[r2SCAN] monoclinic indium niobate [No. 13], Ag_In center, 25% Ag doping (remark: doubtful: the cells may be in different spin or electronic states, so their differences needn't come from the stated change): M_tot per cell = 2 μB
[PBEsol] Ruddlesden–Popper Sr3Ti2O7 [No. 139], Au_Ti center, sublattice concentration 1/8 (remark: doubtful): M_tot per cell = 0.111 μB, max. atomic spin moment m_s = 0.048 μB
[PBEsol] monoclinic Cd6Zn2S2AsSe5 [No. 6], two dopants in close proximity (remark: doubtful): M_tot per cell = 0.158 μB, max. atomic spin moment m_s = 0.033 μB, E(pair) − E(isolated defects) = -0.278 eV
[HSE06] MnSe [P4/nmm], In substituting for Mn, 1 in 16: M_tot per cell = 5.5 μB, max. atomic spin moment m_s = 4.321 μB
[r²SCAN+D3(BJ)] wolframite-type scandium niobate, Ru_Sc center, sublattice concentration 1/4: M_tot per cell = 1 μB, max. atomic spin moment m_s = 0.704 μB
[PBEsol] rhombohedral LaOH [No. 166], Li_i⁰ center, periodic cell with 24 atoms: M_tot per cell = 1 μB, max. atomic spin moment m_s = 0.035 μB
[SCAN+rVV10] RbK2Mn2F7 [I4/mmm], Ga substituting for Mn, 1 in 4 (remark: not the ground state; doubtful: the moment doesn't fit the electron count, so bands are partly filled on this k-mesh): M_tot per cell = 15.88 μB, max. atomic spin moment m_s = 4.611 μB
[r²SCAN+rVV10] tetragonal Rb3NiO2 [No. 92], V_Rb⁰ center (4-fold site), periodic cell with 24 atoms: M_tot per cell = 5 μB, max. atomic spin moment m_s = 1.072 μB
[r²SCAN+D3(BJ)-ATM] triclinic Al3B5N5P3 [No. 1], V_P⁰ center (next to 4 B), periodic cell with 32 atoms: M_tot per cell = 1 μB, max. atomic spin moment m_s = 0.137 μB
[r²SCAN+rVV10] Mo2S3Te [Pmc21], neutral Mo-on-Te antisite, 24-atom cell: M_tot per cell = 2 μB, max. atomic spin moment m_s = 1.989 μB
[LDA] corundum-type indium sulfide, Bi_S center, sublattice concentration 1/18 (remark: doubtful): M_tot per cell = 0.001 μB, max. atomic spin moment m_s = 0.000 μB
[OFR2] post-perovskite sodium nickel fluoride, V_F⁰ center (site 1 of 2), periodic cell with 30 atoms (remark: not the ground state): M_tot per cell = 11 μB, max. atomic spin moment m_s = 1.698 μB
[AM05+U] olivine cobalt(III) phosphate, As_P center, 12.5% As doping (remark: not the ground state): M_tot per cell = 32.01 μB, max. atomic spin moment m_s = 3.221 μB
[r2SCAN] triclinic Zn2BiVO6 [No. 2], Cd_Bi center, sublattice concentration 1/4: M_tot per cell = 1 μB, max. atomic spin moment m_s = 0.652 μB
[HSE03] trigonal Li14MnCuO9 [No. 143], V_Li⁰ center (site 4 of 6), periodic cell with 25 atoms: M_tot per cell = 3 μB, max. atomic spin moment m_s = 2.479 μB
[PBEsol] rhombohedral rubidium calcium chloride [No. 161], V_Ca⁰ center, periodic cell with 40 atoms: M_tot per cell = 1.999 μB, max. atomic spin moment m_s = 0.221 μB